Calculated properties

compound & symmetry & theory & formation energy from the elements [eV atom⁻¹] \\
\hline
TiPt$_{2}$SSe$_{5}$ & Cm & r2SCAN+D3(BJ) & -0.73 \\